{"compound": "2H-SiC", "space_group": "P63mc", "method": "G0W0@r2SCAN, with spin-orbit coupling where it matters, at 300 K", "hole DOS effective mass (G0W0) [m₀]": 1.69}